r²SCAN+rVV10 gives W4MoC4 (space group I4/m) a V/N of 11.0 Å³ per atom.
PET-OMat-S (machine-learned potential) gives Sn3PbS3Se (space group Cm) a ΘD (elastic) of 181.1 K.
DFT-HSE06 predicts that YMn2Ga2C (space group P4/mmm) has an electronic DOS in a window of about ±0.2 eV centered on the Fermi energy of 0.325 states/eV per atom, a spin polarization near the Fermi level of -9.20 %, a Hill-averaged shear modulus GH of 71.44 GPa, a Hill Young's modulus EH of 173.0 GPa, an elastic modulus C11 of 210.1 GPa and an elastic modulus C12 of 47.64 GPa.
GW (G0W0@HSE06) gives In3B2As5 (space group Imm2) a calculated bandgap energy of 0.71 eV.
DFT-PBEsol gives zinc nitride (space group R-3c) an electronic DOS in a window of about ±0.2 eV centered on the Fermi energy of 0.046 states/eV per atom.
DFT-r2SCAN gives Li2SiTeO6 (space group R3) an a of 4.892 Å, a unit-cell parameter c of 14.24 Å, a calculated density of 4.482 g/cm³ and an average nearest-neighbour interatomic distance of 1.852 Å.
DFT-PBEsol gives MnRu2Sb (space group Fm-3m) a lowest Γ-point phonon frequency excluding acoustic modes (imaginary reported as negative) of 183.9 cm-1.
PET-OMAD-S (machine-learned potential) gives Ca2AuP (space group R3m) a lowest Γ-point phonon frequency excluding acoustic modes (imaginary reported as negative) of 79.21 cm-1, a κl,avg (300 K) of 0.995 W/(m·K), a basal-plane (⊥ c) lattice thermal conductivity at T = 300 K of 1.031 W/(m·K), a lattice contribution to the c-axis thermal conductivity at 300 K of 0.921 W/(m·K) and a direction-averaged lattice contribution to the thermal conductivity at 300 K with every element isotopically pure of 0.996 W/(m·K).
rev-vdW-DF2 predicts that CaZr2Ir2 (space group I4/mmm) ((001)-plane biaxial strain: +3%) has a V/N of 23.1 Å³ per atom.
MACE-MPA-0 (machine-learned potential) gives Ti8CO (space group Fm-3m) a Hill-averaged shear modulus GH of 62.97 GPa, a Hill Young's modulus EH of 165.4 GPa, a max. Γ phonon freq. (computed cell) of 553.0 cm-1, an E_mix (ref. Ti4O and Ti4C, both Pm-3m) of -11.54 meV/atom, a Poisson's ratio (Voigt–Reuss–Hill average) of 0.313 and a longitudinal sound velocity vl (polycrystalline) of 7.005 km/s.
DFT-PBEsol predicts that ordered MgHf0.5Ti0.5N2 (space group P2/m) (uniaxial strain ∥ [001]: +1.5%) has a calculated minimum direct band gap of 0.614 eV.
MACE-MPA-0 (machine-learned potential) predicts that CoCu5Al6 (space group C2/m) (remark: doubtful: it relaxed to a cell whose proportions differ from the given one's by over 8%) has a formation enthalpy of -0.25 eV atom⁻¹.